HSE06 predicts that NiCu5Sn2 (Amm2) (remark: doubtful: it includes the strain energy of another functional's geometry) has a ΔEf of -0.1 eV/atom.

PBEsol predicts that Nb2Mo2CN3 (Pm) has a ΔEf of -0.8 eV/atom.

r²SCAN gives ordered Cd0.5Hg0.5Se (P4/mmm) a ΔEf of -0.4 eV/atom.

MACE-MPA-0 (machine-learned potential) gives Ca4Nb2S9 (P6_3/m) a ΔEf of -1.4 eV/atom.

PBEsol predicts that PbCr2O6 (P-31m) has a ΔEf of -1.7 eV/atom.

PBEsol predicts that Ag2InSn3 (Fmm2) has a ΔEf of 0.0 eV/atom.

PBEsol gives ordered Sn0.8Ge0.2Te (I4) a ΔEf of -0.2 eV/atom.

r²SCAN+SOC gives Hf4CuN2S (P-6m2) a ΔEf of -1.3 eV/atom.

PBEsol predicts that Ba3SrAg4Se6 (Cm) has a ΔEf of -1.2 eV/atom.

PBEsol predicts that FeCoSn4 (I422) has a ΔEf of -0.1 eV/atom.

PBEsol predicts that CsAg5Bi2 (P3m1) has a ΔEf of 0.0 eV/atom.

AM05 predicts that WNi3Ga2 (P4/mmm) has a ΔEf of -0.3 eV/atom.